DFT results

## ZrVSi (P4/nmm), +3% shear strain between [001] and [100]
DFT-PBEsol results
electronic density of states near the Fermi level (within about 0.2 eV): 0.501 states/eV per atom